First-principles data

At the HSE06@PBE level, 4H-ZnS (+1.5% biaxial strain in (0001), no Poisson relaxation) shows a calculated band gap of 3.44 eV. Experiment gives unstrained ZnS (4H, P63mc) a band gap of 3.85 eV.